Computed values

1. Mn6AlGe (C2/m): DFT-r2SCAN maximum atomic magnetic moment μ_max 3.54 μB, μ_0M 0.00 T, absolute spin polarisation at the Fermi level 0.00 %
2. PbMg3Ga8Sn4N16 (I-4m2): r2SCANh computed band gap with SOC 0.56 eV, calculated density 6.17 g/cm^3, energy above the convex hull of competing phases 157 meV per atom